hydroxylated α-cristobalite SiO2(101) (single silanols, 4.9 OH/nm²), N atom (in C2H6GaN; bonded to 2 C and Ga; accepting an H bond from O) of the adsorbed product of the step O-Ga(NMe2)2* + H → O-Ga(NMe2)* + HNMe2 (earlier: Ga(NMe2)3 monomer binds at O-H and loses NMe2 as HNMe2), areal coverage of 0.61 per square nanometer by HSE06 ΔSCF on r2SCAN+rVV10 geometries (remark: not checked against measurements; the product may have lower forms) -> core-level N 1s binding-energy shift (relative to N bonded to 2 C and Ga in gaseous Ga(NMe2)3) 0.48 eV